First-principles data

Task: estimate the mBEEF result for Cr3Ir (space group Pm-3n) (+3% biaxial strain in the (001) plane, other dimensions held).
Answer: density of electronic states g(E) within roughly 0.2 eV on either side of the Fermi level 1.484 states/eV per atom, strain-induced change in total energy 43.02 meV atom⁻¹ and mean biaxial stress (tension positive) 17.94 GPa

Q: What does DFT (LDA) give for CuFeBi (space group P4/nmm) (+1.6% [001] uniaxial strain)?
A: The density of electronic states g(E) within roughly 0.2 eV on either side of the Fermi level is 0.490 states/eV per atom, the spin polarization near the Fermi level is -13.87 %, the highest spin moment of any atom is 2.335 Bohr magnetons, the m_L (most magnetic element) is 0.120 Bohr magnetons, the strain-induced change in total energy is 0.938 meV atom⁻¹ and the σ_uniaxial (tensile > 0) is 1.188 GPa.

Task: estimate the HSE06+D3(BJ) result for Br (space group I4/mmm) (remark: doubtful: the k-mesh, or the interpolation on it, may be too coarse).
Answer: density of electronic states g(E) within roughly 0.2 eV on either side of the Fermi level 0.257 states/eV per atom and mean Fermi velocity ⟨v_F⟩ 20.62 10⁵ m/s

Q: What does DFT-r2SCAN give for Fe5Ir (space group Cmmm) (at 5 gigapascals)?
A: The density of electronic states g(E) within roughly 0.2 eV on either side of the Fermi level is 0.487 states/eV per atom, the spin polarization near the Fermi level is -32.50 % and the highest spin moment of any atom is 2.825 Bohr magnetons.

Q: What does DFT (LDA) give for Ta3WCN2 (space group Imm2)?
A: The density of electronic states g(E) within roughly 0.2 eV on either side of the Fermi level is 0.317 states/eV per atom.

Q: What does WC give for Pt3Ni (space group P4/mmm)?
A: The density of electronic states g(E) within roughly 0.2 eV on either side of the Fermi level is 1.469 states/eV per atom, the mean Fermi velocity ⟨v_F⟩ is 3.328 10⁵ m/s, the spin polarization near the Fermi level is -17.23 % and the highest spin moment of any atom is 0.755 Bohr magnetons.

Q: What does DFT-HSE06 give for simple cubic barium bismuthate (at 4 gigapascals)?
A: The density of electronic states g(E) within roughly 0.2 eV on either side of the Fermi level is 0.119 states/eV per atom.

Task: estimate the DFT-r2SCAN result for MgZr3As (space group Pm-3m).
Answer: density of electronic states g(E) within roughly 0.2 eV on either side of the Fermi level 0.703 states/eV per atom, modulus of rigidity (Hill average) 41.95 GPa, aggregate Young's modulus Y (VRH) 109.1 GPa, C11 226.1 GPa, C12 23.52 GPa and C44 21.02 GPa

Task: estimate the rVV10 result for V3S4Se2 (space group P3m1).
Answer: density of electronic states g(E) within roughly 0.2 eV on either side of the Fermi level 0.424 states/eV per atom, spin polarization near the Fermi level -38.59 % and highest spin moment of any atom 0.856 Bohr magnetons

Task: estimate the DFT-PBEsol result for PbZnTe2 (space group R-3m) (at 0.5 gigapascals).
Answer: density of electronic states g(E) within roughly 0.2 eV on either side of the Fermi level 0.227 states/eV per atom and mean Fermi velocity ⟨v_F⟩ 6.133 10⁵ m/s

Q: What does DFT-PBEsol give for VHg (space group R-3m) (remark: not the ground state)?
A: The density of electronic states g(E) within roughly 0.2 eV on either side of the Fermi level is 1.172 states/eV per atom, the mean Fermi velocity ⟨v_F⟩ is 2.750 10⁵ m/s, the spin polarization near the Fermi level is 9.22 %, the highest spin moment of any atom is 0.437 Bohr magnetons and the relative energy vs. the P21/m polymorph is 201.5 meV atom⁻¹.

Q: What does DFT-r2SCAN give for PuCo2 (space group Fd-3m)?
A: The density of electronic states g(E) within roughly 0.2 eV on either side of the Fermi level is 2.061 states/eV per atom, the spin polarization near the Fermi level is 29.94 % and the highest spin moment of any atom is 4.458 Bohr magnetons.

Task: estimate the DFT-r2SCAN result for HgBeP (space group P6_3/mmc).
Answer: density of electronic states g(E) within roughly 0.2 eV on either side of the Fermi level 0.311 states/eV per atom

Q: What does mBEEF give for TiVCr2N4 (space group Pmm2) (at 1.5 gigapascals) (remark: doubtful)?
A: The density of electronic states g(E) within roughly 0.2 eV on either side of the Fermi level is 0.260 states/eV per atom, the spin polarization near the Fermi level is -83.12 % and the highest spin moment of any atom is 2.597 Bohr magnetons.

Task: estimate the MN12-SX result for NbO (space group Pm-3m) (+1.5% uniaxial strain along [111]).
Answer: density of electronic states g(E) within roughly 0.2 eV on either side of the Fermi level 0.243 states/eV per atom

Task: estimate the DFT-r2SCAN result for CV2 (space group P-3m1).
Answer: density of electronic states g(E) within roughly 0.2 eV on either side of the Fermi level 0.421 states/eV per atom and mean Fermi velocity ⟨v_F⟩ 2.395 10⁵ m/s

Q: What does DFT-r2SCAN give for Hf5AlRh4 (space group P4/mmm) (at 3 GPa)?
A: The density of electronic states g(E) within roughly 0.2 eV on either side of the Fermi level is 0.741 states/eV per atom.

Task: estimate the DFT (LDA) result for Mo2Co (space group I4/mcm).
Answer: density of electronic states g(E) within roughly 0.2 eV on either side of the Fermi level 1.098 states/eV per atom

Task: estimate the WC result for MnMoPtNi (space group Pmmm) (remark: doubtful).
Answer: density of electronic states g(E) within roughly 0.2 eV on either side of the Fermi level 0.846 states/eV per atom, mean Fermi velocity ⟨v_F⟩ 2.602 10⁵ m/s, spin polarization near the Fermi level -23.40 % and highest spin moment of any atom 2.466 Bohr magnetons

Q: What does WC give for RuNiGeSi (space group P2_1) (remark: doubtful: the average over energy may be far from the value at the Fermi level itself, and can even change the other way)?
A: The density of electronic states g(E) within roughly 0.2 eV on either side of the Fermi level is 0.225 states/eV per atom.

Q: What does DFT-PBEsol give for PdCd2 (space group C2/m)?
A: The density of electronic states g(E) within roughly 0.2 eV on either side of the Fermi level is 0.361 states/eV per atom.

Q: What does DFT-HSE06 give for CoNi (space group P4/nmm)?
A: The density of electronic states g(E) within roughly 0.2 eV on either side of the Fermi level is 0.442 states/eV per atom, the spin polarization near the Fermi level is -58.08 % and the highest spin moment of any atom is 2.070 Bohr magnetons.
When CoNi (Fm-3m) is measured, the ordered moment is 1.8 μB (for Co, neutron diffraction).

Q: What does DFT-PBEsol give for FeCo5Ga2 (space group I4/mmm) (-1% [100] uniaxial strain)?
A: The density of electronic states g(E) within roughly 0.2 eV on either side of the Fermi level is 0.891 states/eV per atom, the spin polarization near the Fermi level is -55.52 %, the highest spin moment of any atom is 2.679 Bohr magnetons, the strain-induced change in total energy is 0.666 meV atom⁻¹ and the σ_uniaxial (tensile > 0) is -1.846 GPa.

Q: What does WC give for PbGeSi (space group P-3m1) (+2.4% biaxial strain in the (0001) plane)?
A: The density of electronic states g(E) within roughly 0.2 eV on either side of the Fermi level is 0.511 states/eV per atom.